{"compound": "Y2Zn2S5 (yttrium zinc sulfide)", "space_group": "C2/c", "system": "P substitutional on S", "method": "the study of a defect (r2SCAN, along one configuration coordinate)", "width of the acceptor-related luminescence band at room temperature [eV]": 0.41, "Huang-Rhys factor of the defect": 20.9}
{"compound": "NaCuZnSiS4", "space_group": "I-4", "system": "Ni substitutional on Cu", "method": "the study of a defect (r2SCAN, along one configuration coordinate)", "width of the acceptor-related luminescence band at room temperature [eV]": 0.31, "Huang-Rhys factor of the defect": 8.1}
{"compound": "Hf3Zr3Ta2O6N2S8", "space_group": "P1", "system": "P substitutional on S", "method": "the study of a defect (r2SCAN, along one configuration coordinate)", "width of the acceptor-related luminescence band at room temperature [eV]": 0.43, "Huang-Rhys factor of the defect": 12.2}
{"compound": "La2YTaO5Se2", "space_group": "Cmcm", "system": "Ca on La's site", "method": "the study of a defect (r2SCAN, along one configuration coordinate)", "width of the acceptor-related luminescence band at room temperature [eV]": 0.48, "Huang-Rhys factor of the defect": 24.1}
{"compound": "MgZnS2 (magnesium zinc sulfide)", "space_group": "F-43m", "system": "P substitutional on S", "method": "the study of a defect (r2SCAN, along one configuration coordinate)", "width of the acceptor-related luminescence band at room temperature [eV]": 0.44, "Huang-Rhys factor of the defect": 21.7}
{"compound": "La3Y5Mg4Te4Se12", "space_group": "Pm", "system": "Ca substitutional on Y", "method": "the study of a defect (r2SCAN, along one configuration coordinate)", "width of the acceptor-related luminescence band at room temperature [eV]": 0.39, "Huang-Rhys factor of the defect": 20.8}
{"compound": "LiCd8Be6AlTe16", "space_group": "P-4", "system": "Sb on Te's site", "method": "the study of a defect (r2SCAN+rVV10, along one configuration coordinate)", "width of the acceptor-related luminescence band at room temperature [eV]": 0.27, "Huang-Rhys factor of the defect": 9.4}
{"compound": "AgAlI4 (silver aluminum iodide)", "space_group": "P-42c", "system": "Te substitutional on I", "method": "the study of a defect (r2SCAN+rVV10, along one configuration coordinate)", "width of the acceptor-related luminescence band at room temperature [eV]": 0.38, "Huang-Rhys factor of the defect": 18.2}
{"compound": "K2PdSi5S12", "space_group": "I4/mcm", "system": "P substitutional on S", "method": "r2SCAN meta-GGA", "width of the acceptor-related luminescence band at room temperature [eV]": 0.37, "Huang-Rhys factor of the defect": 7.1}
{"compound": "BiMg4Se2I", "space_group": "I-4", "system": "Li on Mg's site", "method": "the study of a defect (r2SCAN, along one configuration coordinate)", "width of the acceptor-related luminescence band at room temperature [eV]": 0.41, "Huang-Rhys factor of the defect": 21.8}
{"compound": "LiAgCdSiS4", "space_group": "I-4", "system": "Pd on Ag's site", "method": "the study of a defect (r2SCAN+rVV10, along one configuration coordinate)", "width of the acceptor-related luminescence band at room temperature [eV]": 0.40, "Huang-Rhys factor of the defect": 17.3}
{"compound": "CsInSe2", "space_group": "C2/c", "system": "As on Se's site", "method": "the study of a defect (r2SCAN+rVV10, along one configuration coordinate)", "width of the acceptor-related luminescence band at room temperature [eV]": 0.37, "Huang-Rhys factor of the defect": 29.6}
{"compound": "Ba4ZrS6 (barium zirconium sulfide)", "space_group": "R-3c", "system": "K substitutional on Ba", "method": "the study of a defect (r2SCAN, along one configuration coordinate)", "width of the acceptor-related luminescence band at room temperature [eV]": 0.43, "Huang-Rhys factor of the defect": 23.2}
{"compound": "Li5Ag3Sn4O12", "space_group": "C2/m", "system": "Pd on Ag's site", "method": "the study of a defect (r2SCAN+rVV10, along one configuration coordinate)", "width of the acceptor-related luminescence band at room temperature [eV]": 0.40, "Huang-Rhys factor of the defect": 4.6}
{"compound": "MgCd3I8", "space_group": "P63mc", "system": "Na on Cd's site", "method": "the study of a defect (r2SCAN+rVV10, along one configuration coordinate)", "width of the acceptor-related luminescence band at room temperature [eV]": 0.52, "Huang-Rhys factor of the defect": 63.9}
{"compound": "K4Cu2Te2S", "space_group": "C2/c", "system": "Ni substitutional on Cu", "method": "the study of a defect (r2SCAN, along one configuration coordinate)", "width of the acceptor-related luminescence band at room temperature [eV]": 0.35}
{"compound": "LiAgAlBS4", "space_group": "I-4", "system": "P substitutional on S", "method": "the study of a defect (r2SCAN, along one configuration coordinate)", "width of the acceptor-related luminescence band at room temperature [eV]": 0.35, "Huang-Rhys factor of the defect": 6.4}
{"compound": "Ag3AlSb2S6", "space_group": "R-3", "system": "Pd on Ag's site", "method": "the study of a defect (r2SCAN+rVV10, along one configuration coordinate)", "width of the acceptor-related luminescence band at room temperature [eV]": 0.21}
{"compound": "Cs2InGaTeS3", "space_group": "C2/c", "system": "Sb on Te's site", "method": "the study of a defect (r2SCAN+rVV10, along one configuration coordinate)", "width of the acceptor-related luminescence band at room temperature [eV]": 0.35, "Huang-Rhys factor of the defect": 15.6}
{"compound": "AgAlS2", "space_group": "Pna21", "system": "Be on Al's site", "method": "r2SCAN+rVV10", "width of the acceptor-related luminescence band at room temperature [eV]": 0.17}
{"compound": "BaSr3Te2Se2", "space_group": "R-3m", "system": "Rb substitutional on Sr", "method": "the study of a defect (r2SCAN, along one configuration coordinate)", "width of the acceptor-related luminescence band at room temperature [eV]": 0.33, "Huang-Rhys factor of the defect": 24.1}
{"compound": "HfW3Cl10 (hafnium tungsten chloride)", "space_group": "C2/m", "system": "S substitutional on Cl", "method": "the study of a defect (r2SCAN+rVV10, along one configuration coordinate)", "width of the acceptor-related luminescence band at room temperature [eV]": 0.39, "Huang-Rhys factor of the defect": 15.9}
{"compound": "LiZn2AlS4 (lithium zinc aluminum sulfide)", "space_group": "Pc", "system": "P substitutional on S", "method": "the study of a defect (r2SCAN+rVV10, along one configuration coordinate)", "width of the acceptor-related luminescence band at room temperature [eV]": 0.45, "Huang-Rhys factor of the defect": 16.2}
{"compound": "Cu2CdGeSe3S", "space_group": "Cm", "system": "Ni on Cu's site", "method": "the study of a defect (r2SCAN, along one configuration coordinate)", "width of the acceptor-related luminescence band at room temperature [eV]": 0.18}